Calculated properties

1. SnV4O12 (space group C2/c): HSE06 calculated band gap 3.72 eV
2. SrCu3Ga2 (space group Cmcm): r2SCAN average volume per atom 17.6 Å³/atom
3. tetragonal perovskite strontium tantalum oxynitride: r2SCAN theoretical density 8.07 g/cm³, energy relative to competing phases 48 meV/atom, crystal binding energy relative to isolated atoms 6.67 eV per atom
4. GaAlAsP (space group R3m): r2SCAN+rVV10 Young's modulus 125 GPa
5. Zn2Al2S5 (space group P2_1): HSE06 calculated smallest direct gap 4.29 eV
6. Mg2ZnS3 (space group Cmc2_1): HSE06 calculated smallest direct gap 4.24 eV
7. (001) ZrRh2Si2 surface (space group I4/mmm): r2SCAN electron work function 3.43 eV
8. Cu2InGaTe4 (space group I-4), (101) surface: r2SCAN specific surface energy 0.40 J m-2
9. Hf3N (space group Cmmm): r2SCAN net spin moment 0.00 μB/atom
10. Ba3In2O6 (space group I4/mmm): r2SCAN single-particle level of the hole polaron measured from the VBM 0.84 eV, EST(h⁺) 0.18 eV
11. V3Mn3Si2 (space group R32), no spin: r2SCAN theoretical density 6.75 g/cm³, crystal binding energy relative to isolated atoms 4.52 eV per atom, DOS(EF) 0.60 per eV per atom
12. ScZr4N5 (space group C2/m): r2SCAN net spin moment 0.00 μB/atom
13. (20-21) Er3CuGa2Al3 surface (space group P-62m): r2SCAN specific surface energy 1.46 J m-2
14. (021) Y2Pd5Zn5 surface (space group Pmmm): r2SCAN specific surface energy 1.40 J m-2
15. Ba2CaTeO6 (space group Fm-3m): r2SCAN+rVV10 calculated band gap 4.24 eV
16. (20-21) Nb4GaGeC2 surface (space group P-6m2): r2SCAN specific surface energy 2.10 J m-2
17. Er4Sb3 (space group I-43d): r2SCAN+rVV10 formation energy per atom -1.14 eV per atom
18. La10MgTi7O30 (space group P3): HSE06 calculated band gap 3.80 eV
19. Ce2FeO5 (space group Pnma): r2SCAN calculated band gap 0.07 eV
20. Sr3Pd2O5 (space group Immm): r2SCAN theoretical density 6.29 g/cm³, energy relative to competing phases 29 meV/atom, crystal binding energy relative to isolated atoms 4.88 eV per atom
21. PrAuZn (space group Pnma): r2SCAN+rVV10 formation energy per atom -0.69 eV per atom
22. KMo3Se3 (space group P63/m): r2SCAN average volume per atom 23.4 Å³/atom
23. Mn3FeGe2 (space group Amm2), (100) surface, slab: large: learned potential, on a structure that it relaxed and DFT didn't MLIP adsorption energy of C (MLIP-relaxed structure, no DFT relaxation) 2.30 eV, MLIP adsorption energy of O (MLIP-relaxed structure, no DFT relaxation) -0.69 eV, E_ads(C) − E_ads(O) from an MLIP (MLIP-relaxed structure, no DFT relaxation) 2.98 eV
24. (11-20) Nb5Ga4 surface (space group P6_3/mcm): r2SCAN electron work function 4.16 eV